Q: What does PET-OMat-S (machine-learned potential) give for InAuSb2 [P3m1]?
A: The G_H is 6.90 GPa, the isotropic Young's modulus in the Voigt–Reuss–Hill (VRH) scheme is 19.64 GPa, the elastic stiffness c11 is 50.36 GPa, the elastic stiffness c12 is 38.69 GPa, the elastic stiffness c13 is 35.74 GPa and the elastic stiffness c33 is 69.97 GPa.

Task: estimate the GGA-PBE result for Hg4SeTe3 [P-4m2].
Answer: G_H 12.21 GPa, isotropic Young's modulus in the Voigt–Reuss–Hill (VRH) scheme 32.87 GPa, elastic stiffness c11 56.60 GPa, elastic stiffness c12 20.14 GPa, elastic stiffness c13 30.81 GPa and elastic stiffness c33 43.91 GPa

Task: estimate the MACE-MPA-0 (machine-learned potential) result for cubic Fe3RhN [Pm-3m, cubic].
Answer: G_H 75.08 GPa, isotropic Young's modulus in the Voigt–Reuss–Hill (VRH) scheme 192.9 GPa, elastic stiffness c11 236.0 GPa, elastic stiffness c12 106.4 GPa, elastic stiffness c44 82.83 GPa and isotropic Poisson ratio (VRH) 0.285

Q: What does GGA-PBE give for monoclinic ordered InP0.25As0.5Sb0.25 [Pm, monoclinic] (remark: doubtful)?
A: The G_H is 23.85 GPa, the isotropic Young's modulus in the Voigt–Reuss–Hill (VRH) scheme is 61.15 GPa, the isotropic Poisson ratio (VRH) is 0.282, the hardness (Vickers, empirical estimate) is 3.601 GPa, the v_L (polycrystal) is 3.890 km/s and the transverse wave speed c_T in a polycrystalline solid is 2.143 km/s.

Task: estimate the GGA-PBE result for BaCaHf2O6 [Pmm2].
Answer: G_H 75.16 GPa, isotropic Young's modulus in the Voigt–Reuss–Hill (VRH) scheme 192.1 GPa, isotropic Poisson ratio (VRH) 0.278, v_L (polycrystal) 5.800 km/s and transverse wave speed c_T in a polycrystalline solid 3.216 km/s

Task: estimate the r²SCAN result for orthorhombic ordered SnS0.25Se0.5Te0.25 [Pmmm, orthorhombic].
Answer: G_H 23.23 GPa, isotropic Young's modulus in the Voigt–Reuss–Hill (VRH) scheme 60.84 GPa, isotropic Poisson ratio (VRH) 0.309, v_L (polycrystal) 3.756 km/s, transverse wave speed c_T in a polycrystalline solid 1.973 km/s and θ_D from elastic constants 217.5 K

Task: estimate the PET-OMat-S (machine-learned potential) result for Cs2AgCrCl6 [P-3m1].
Answer: G_H 3.88 GPa, isotropic Young's modulus in the Voigt–Reuss–Hill (VRH) scheme 10.21 GPa, elastic stiffness c11 19.84 GPa, elastic stiffness c12 6.65 GPa, elastic stiffness c13 1.09 GPa and elastic stiffness c33 26.17 GPa

Task: estimate the MACE-MPA-0 (machine-learned potential) result for TiWNbCo9 [P4mm].
Answer: G_H 118.2 GPa, isotropic Young's modulus in the Voigt–Reuss–Hill (VRH) scheme 301.0 GPa, elastic stiffness c11 339.1 GPa, elastic stiffness c12 167.1 GPa, elastic stiffness c13 163.2 GPa and elastic stiffness c33 330.8 GPa